DFT results

NiO6Pt2Rb2 (space group C2/m); HSE06 hybrid DFT; computed VBM–CBM gap: 3.52 eV
NaCl-type NpTe; HSE06 hybrid DFT; computed VBM–CBM gap: 0.00 eV
FeP3 (space group P-1); HSE06 hybrid DFT; computed VBM–CBM gap: 1.85 eV
Ag2HgSiSe2S2 (space group Fmm2); HSE06 hybrid DFT; computed VBM–CBM gap: 1.06 eV
SrAu2GeS4 (space group I222); r2SCAN+rVV10; computed VBM–CBM gap: 0.97 eV
Sc4CoRu (space group P4/mmm); r2SCAN meta-GGA; computed VBM–CBM gap: 0.00 eV
MgRu2Si (space group Cmcm); HSE06 hybrid DFT; computed VBM–CBM gap: 0.00 eV
BaGa2Si2Sr2 (space group Immm); HSE06 hybrid DFT; computed VBM–CBM gap: 0.00 eV
LiNpRbTe3 (space group Cmcm); HSE06 hybrid DFT; computed VBM–CBM gap: 1.47 eV
F6Tl3V (space group R-3m); GW (G0W0 from r2SCAN); computed VBM–CBM gap: 4.15 eV
Br6KPrSr (space group P-31c); HSE06 hybrid DFT (remark: 4f levels left out); computed VBM–CBM gap: 5.35 eV
AsBa (space group C2/m); HSE06 hybrid DFT; computed VBM–CBM gap: 0.44 eV
Cl6K2TlV (space group P-1); HSE06 hybrid DFT; computed VBM–CBM gap: 2.78 eV
Na2RhH2F8 (space group C2/m); HSE06 hybrid DFT; computed VBM–CBM gap: 2.49 eV
Fe2KLiP2 (space group P4mm); HSE06 hybrid DFT; computed VBM–CBM gap: 0.56 eV
CdNi2TeO6 (space group R3); r2SCAN+U; computed VBM–CBM gap: 1.90 eV